Calculated properties

According to r²SCAN+rVV10//rev-vdW-DF2, the elementary step *HCHO → *HCO + *H on Ru(0001) in the presence of 1.9 adsorbed MeCp per nm² (surface cell area 1.59 nm²) (remark: the same calculation in rev-vdW-DF2 missed its lab check on clean surfaces' barriers; any barrier to entering the layer is left out) has an apparent activation energy relative to the gas-phase reactant of -1.52 eV.
At the RPBE//rev-vdW-DF2 level, the reaction NiCp(NO)* → Ni(cyclo[CCHCHCHCH])(NO)* + H* on Ni-terminated δ-Ni2Si(100) (axes b < a < c) precovered with 13.4 Si per nm² (1.05 nm² cell) (remark: the surface itself rearranges) shows an apparent activation energy relative to the gas-phase reactant of 0.66 eV.
According to rev-vdW-DF2, Ti(CH₃)Cl₃* → Ti(CH₂)Cl₃* + H* on Si-terminated C54-TiSi₂(111) with preadsorbed CH₃ at 8.8 nm⁻² (surface cell area 1.36 nm²) (remark: this method missed its lab check on clean surfaces' barriers; the surface itself rearranges; the layer rearranges into a higher form than its reference, and a lower one may exist; may include a further rebuilding of the surface) has an apparent activation energy relative to the gas-phase reactant of 1.71 eV.
At the RPBE//rev-vdW-DF2 level, the reaction Co(tmeda)Cl2* → CoCl2* + tmeda* on Si-terminated CoSi2(111) precovered with 6.1 I per nm² (1.49 nm² cell, tmeda: tetramethylethylenediamine) (remark: the layer rearranges into a higher form than its reference, and a lower one may exist; the search may have missed a lower arrangement of the layer; getting through the layer probably has a higher barrier) shows an apparent activation energy relative to the gas-phase reactant of 2.57 eV.
According to rev-vdW-DF2, the dissociation of adsorbed CH₃CH(CH₃)OH into adsorbed CH₃C(CH₃)OH and H on Mo(110) with 1.7 preadsorbed ethylbenzene molecules per nm² (1.75 nm² cell, PhEt: ethylbenzene) (remark: this method missed its lab check on clean surfaces' barriers; the search may have missed a lower arrangement of the layer; any barrier to entering the layer is left out) has an apparent activation energy relative to the gas-phase reactant of 0.16 eV.
According to optB88-vdW//rev-vdW-DF2, the reaction HCl* → Cl* + H* on Si-terminated Mo3Si(110) precovered with 11.8 O per nm² (1.35 nm² cell) (remark: the same calculation in rev-vdW-DF2 missed its lab check on clean surfaces' barriers; the layer has a lower arrangement that the search missed; the surface itself rearranges) has an apparent activation energy relative to the gas-phase reactant of 0.37 eV.
According to r²SCAN+rVV10//rev-vdW-DF2, the reaction TiCl4* → TiCl3* + Cl* on Al-terminated γ-TiAl(110) precovered with 6.6 C2H5 per nm² (surface cell area 1.37 nm²) (remark: the same calculation in rev-vdW-DF2 missed its lab check on clean surfaces' barriers; the saddle has no imaginary mode on a rigid slab; the surface itself rearranges; the energy of spin polarization is rev-vdW-DF2's; the layer rearranges into a higher form than its reference, and a lower one may exist; may include a further rebuilding of the surface; the slab's lower magnetic state isn't used) has an apparent activation energy relative to the gas-phase reactant of 1.22 eV.
According to rev-vdW-DF2, I transfer to the surface (SiH₂I₂* → SiH₂I* + I*) on the Si-terminated NbSi₂(10-12) slab with a preadsorbed F layer of 16.3 atoms nm⁻² (surface cell area 1.53 nm²) (remark: this method missed its lab check on clean surfaces' barriers; the layer has a lower arrangement that the search missed; the surface itself rearranges; the layer rearranges into a higher form than its reference, and a lower one may exist; may include a further rebuilding of the surface; only an estimate, as no saddle converged) has an apparent activation energy relative to the gas-phase reactant of 1.95 eV.
At the optB88-vdW//rev-vdW-DF2 level, the reaction Si3H8* → SiH3SiH2SiH2* + H* on Si-terminated NiSi2(111) precovered with 5.2 CH2CHCH2 per nm² (1.15 nm² cell) (remark: the same calculation in rev-vdW-DF2 missed its lab check on clean surfaces' barriers; the layer has a lower arrangement that the search missed; the surface itself rearranges; the search may have missed a lower arrangement of the layer; the barrier may be too low, as DFT didn't follow the whole path) shows an apparent activation energy relative to the gas-phase reactant of 1.45 eV.
At the r²SCAN+rVV10//rev-vdW-DF2 level, the reaction AlH3(N(CH3)3)* → AlH3* + N(CH3)3* on Rh(111) precovered with 1.3 hfac per nm² (1.57 nm² cell, hfac: hexafluoroacetylacetonate) (remark: the same calculation in rev-vdW-DF2 missed its lab check on clean surfaces' barriers; only an estimate, as no saddle converged; the slab's lower magnetic state isn't used) shows an apparent activation energy relative to the gas-phase reactant of -2.27 eV.
According to RPBE//rev-vdW-DF2, H₂(ads) → 2 H(ads) on Si-terminated tetragonal WSi₂(112), Cl precoverage 9.6 nm⁻² (surface cell area 1.24 nm²) (remark: the barrier may be far too high, as the path may not begin at the reactant's lowest pose; the saddle has no imaginary mode on a rigid slab; the surface itself rearranges; counts from the reactant's rearranged layer; the search may have missed a lower arrangement of the layer; may include a further rebuilding of the surface; DFT didn't follow the whole path) has an apparent activation energy relative to the gas-phase reactant of 0.96 eV.
According to RPBE//rev-vdW-DF2, the reaction SiHCl3* → SiHCl2* + Cl* on Si-terminated IrSi(011) (axes b < a < c) precovered with 7.6 Cl per nm² (surface cell area 1.57 nm²) (remark: the layer rearranges into a higher form than its reference, and a lower one may exist) has an apparent activation energy relative to the gas-phase reactant of 3.50 eV.
According to rev-vdW-DF2, RuCl₄* → RuCl₃* + Cl* on Al-terminated RuAl(100) with 14.9 Al/nm² preadsorbed (surface cell area 1.07 nm²) (remark: this method missed its lab check on clean surfaces' barriers; the saddle has no imaginary mode on a rigid slab; the layer is metastable; the saddle is mainly another motion than the bond's breaking) has an apparent activation energy relative to the gas-phase reactant of -5.70 eV and a coverage-induced shift of the transition-state energy from its clean-surface value, both relative to the gas phase of 0.60 eV.
At the optB88-vdW//rev-vdW-DF2 level, the reaction chd* → cyclo[CH2CHCHCHCHCH]* + H* on Ir(111) precovered with 1.9 (Cp) per nm² (1.61 nm² cell, chd: 1,3-cyclohexadiene) (remark: the same calculation in rev-vdW-DF2 missed its lab check on clean surfaces' barriers; the layer has a lower arrangement that the search missed; any barrier to entering the layer is left out) shows an apparent activation energy relative to the gas-phase reactant of -1.35 eV.
At the RPBE//rev-vdW-DF2 level, AlCl₃* → AlCl₂* + Cl* on Al/Ni-terminated NiAl(110) with 3.2 preadsorbed PF₃ per nm² (surface cell area 0.94 nm²) shows an apparent activation energy relative to the gas-phase reactant of 0.59 eV and a coverage-induced shift of the transition-state energy from its clean-surface value, both relative to the gas phase of 0.91 eV.
According to optB88-vdW//rev-vdW-DF2, the transfer of one chlorine atom from SiHCl₃* to the surface, leaving SiHCl₂*, on Ni/Si-terminated NiSi(111) at an initial coverage of 7.8 Ni* per nm² (surface cell area 1.16 nm²) (remark: the same calculation in rev-vdW-DF2 missed its lab check on clean surfaces' barriers; only an estimate, as no saddle converged) has an apparent activation energy relative to the gas-phase reactant of -1.39 eV.
According to rev-vdW-DF2, the dissociation of adsorbed Al(C₂H₅)₃ into adsorbed Al(C₂H₅)₂ and C₂H₅ on Al-terminated Al₃Ta(110) with 7.2 preadsorbed Cl atoms per nm² (surface cell area 1.4 nm²) (remark: this method missed its lab check on clean surfaces' barriers; the barrier may be far too high, as the path may not begin at the reactant's lowest pose; the surface itself rearranges; counts from the reactant's rearranged layer; the top may be too high, as its layer is in a higher form than the reactant's; may include a further rebuilding of the surface; any barrier to entering the layer is left out) has an apparent activation energy relative to the gas-phase reactant of -0.19 eV.
At the rev-vdW-DF2 level, the reaction CoH(PF3)4* → CoH(PF3)3* + PF3* on Co/Si-terminated CoSi(100) precovered with 2.6 N(CH3)2 per nm² (1.56 nm² cell) (remark: this method missed its lab check on clean surfaces' barriers; only an estimate, as no saddle converged) shows an apparent activation energy relative to the gas-phase reactant of 0.46 eV.
According to r²SCAN+rVV10//rev-vdW-DF2, the dissociation of IrCl(CO)₃* into IrCl(CO)₂* and CO* on the Al/Ir-terminated IrAl(110) surface precovered with 15.6 Ir atoms per nm² (surface cell area 1.02 nm²) (remark: the same calculation in rev-vdW-DF2 missed its lab check on clean surfaces' barriers; the barrier may be far too high, as the path may not begin at the reactant's lowest pose) has an apparent activation energy relative to the gas-phase reactant of -3.88 eV.
According to r²SCAN+rVV10//rev-vdW-DF2, the reaction Mo((CH3)3CN)2(N(CH3)2)2* → Mo(CH3C(CH2)(CH3)N)((CH3)3CN)(N(CH3)2)2* + H* on Si-terminated tetragonal MoSi2(112) precovered with 3.6 I per nm² (surface cell area 1.65 nm²) (remark: the same calculation in rev-vdW-DF2 missed its lab check on clean surfaces' barriers; the barrier may be too high, as the path starts above the reactants' lowest state; any barrier to entering the layer is left out) has an apparent activation energy relative to the gas-phase reactant of -1.02 eV.
At the RPBE//rev-vdW-DF2 level, the elementary step AlH(CH₃)₂* → Al(CH₃)₂* + H* on the Al-terminated (001) surface of θ-phase CuAl₂ at a preadsorbed I coverage of 6.8 nm⁻² (surface cell area 1.46 nm²) (remark: the surface itself rearranges; the layer rearranges into a higher form than its reference, and a lower one may exist; any barrier to entering the layer is left out) shows an apparent activation energy relative to the gas-phase reactant of 0.61 eV.
At the optB88-vdW//rev-vdW-DF2 level, the dissociation of adsorbed AlI₃ into adsorbed AlI₂ and I on Al/Sc-terminated Al₃Sc(111) with 8.6 preadsorbed Cl atoms per nm² (surface cell area 1.16 nm²) (remark: the same calculation in rev-vdW-DF2 missed its lab check on clean surfaces' barriers; the saddle has no imaginary mode on a rigid slab; any barrier to entering the layer is left out) shows an apparent activation energy relative to the gas-phase reactant of 0.16 eV.
According to RPBE//rev-vdW-DF2, cyclo[CH₂CH₂CH₂CH₂CH₂](ads) → cyclo[CH₂CH₂CH₂CH₂CH](ads) + H(ads) over Si-terminated Mo₅Si₃ (110) has an apparent activation energy relative to the gas-phase reactant of 1.73 eV.